tetragonal ZnPdSrSi<sub>2</sub> (I-4m2, No. 119), Au substitutional on Zn, 1 of 5 replaced
functional: GGA-PBE
density of states within about 0.4 eV of the Fermi energy: 0.345 states/eV per atom

CoCr<sub>3</sub>S<sub>4</sub>Br<sub>4</sub>, nanosheet
functional: r²SCAN
magnetic moment per atom: 0.75 μ_B/atom

rhombohedral Al<sub>4</sub>Co (R-3m, No. 166), (10-11) surface, t<sub>film</sub> = 7.3 Å
functional: PW91
density of states within about 0.2 eV of the Fermi energy: 0.619 states/eV per atom
spin polarisation of the electronic states near the Fermi level: -10.84 %
highest spin magnetic moment among all atomic sites: 0.754 μ_B

SnSSe, neutral antisite Se on the S sublattice (site 2 of 3) in a sheet, 27-atom simulation cell
functional: HSE
remark: doubtful
CBM depth below vacuum: 4.86 eV

monoclinic TaSSe (P2<sub>1</sub>/m, No. 11)
functional: PBE+D3(BJ)
unit cell dimension a: 5.851 Å
unit-cell edge length b: 3.388 Å
cell parameter along the c axis: 6.513 Å
density ρ: 7.911 g/cm^3
mean NN distance: 2.504 Å
cell angle beta (conventional cell): 108.3 °

monoclinic Zn<sub>2</sub>Pb<sub>6</sub>S<sub>3</sub>Se<sub>5</sub> (Pm, No. 6)
functional: HSE06@PBE
calculated largest energy gap near the Fermi level: 1.080 eV
calculated electronic gap between occupied and empty levels: 1.080 eV

BaSi (Cmcm), (100) surface, 4.9 Å film
functional: GGA-PBEsol
surface formation energy: 0.74 J/m^2

rhodium metal (Rh), thin (111)-oriented layer, ~11 Å thick, outermost Rh replaced by Pt
functional: DFT-LDA
vacuum work function: 5.96 eV

orthorhombic BiInAg (Imm2, No. 44)
functional: AM05
remark: doubtful: it includes the strain energy of another functional's geometry
enthalpy of formation: 0.09 eV/atom

tetragonal TaZrC<sub>2</sub> (P4/mmm, No. 123), (110) surface, t<sub>film</sub> = 9.1 Å
functional: r²SCAN
remark: doubtful: it includes the strain energy of another functional's geometry
surface formation energy: 1.47 J/m^2

sodium zinc antimonide (NaZnSb), thin (100)-oriented layer, ~9 Å thick, outermost Zn replaced by Mg
functional: GGA-PBEsol
ionization energy: 3.51 eV

rhombohedral SnPbSTe (R3m, No. 160), (11-20) surface, t<sub>film</sub> = 8.8 Å
functional: HSE06@PBE
ionization energy: 4.86 eV

orthorhombic MoW<sub>3</sub>Ge<sub>2</sub>Si<sub>6</sub> (Imm2, No. 44)
functional: GGA-PBE
enthalpy of formation: -0.25 eV/atom

rhombohedral Ge<sub>3</sub>Si<sub>3</sub>N<sub>8</sub> (R-3m, No. 166), C substitutional on N (next to 3 Ge and 1 Si), 1 of 16 replaced
functional: revPBE+D3(BJ)
calculated largest energy gap near the Fermi level: 1.112 eV
calculated electronic gap between occupied and empty levels: 0.000 eV

hexagonal GeSiCSn (P6<sub>3</sub>mc, No. 186), neutral antisite Sn on the Si sublattice, 32-atom host supercell, chemical potentials taken from the elemental phases
functional: PET-MAD-S 1.6 (machine-learned potential)
E<sub>form</sub>: 1.36 eV

Sr2FeH6 (Fm-3m), (111) surface, 17.2 Å film
functional: GGA-PBE
remark: doubtful
surface formation energy: 0.48 J/m^2

1T-hafnium disulfide (P-3m1, No. 164), nanosheet, 1 ML
functional: optB88-vdW
remark: doubtful: it includes the strain energy of another functional's geometry
enthalpy of formation: -1.73 eV/atom

orthorhombic NiCoTi<sub>2</sub>Si<sub>8</sub> (Cmmm, No. 65), Zr substitutional on Ti, 1 of 4 replaced
functional: GGA-PBE
ΔE<sub>sub</sub>: -0.06 eV

trigonal Mg<sub>3</sub>SSe<sub>2</sub> (P3m1, No. 156), (11-20) surface, t<sub>film</sub> = 4.1 Å
functional: PBE0@PBE
calculated band gap E<sub>g</sub>: 4.50 eV

body-centered cubic gold, (111) surface, t<sub>film</sub> = 13.1 Å
functional: WC
density of states within about 0.2 eV of the Fermi energy: 0.268 states/eV per atom

rhombohedral SnMg<sub>2</sub>GeO<sub>6</sub> (R3, No. 146), Si substitutional on Ge, 1 of 4 replaced
functional: GGA-PBEsol
ΔE<sub>sub</sub>: -2.72 eV

tetragonal CrTiN<sub>2</sub> (P4/mmm, No. 123), (110) surface, t<sub>film</sub> = 8.3 Å
functional: GGA-PBEsol
vacuum work function: 3.41 eV

PdNiIn3 (P3m1), (11-20) surface, 4.4 Å film
functional: PET-OMat-S (machine-learned potential)
surface formation energy: 0.76 J/m^2

GeSiO4 (C2221), neutral F interstitial, 24-atom cell
functional: vdW-DF-C09
net μ<sub>spin</sub> per cell: 1 μ_B
highest spin magnetic moment among all atomic sites: 0.242 μ_B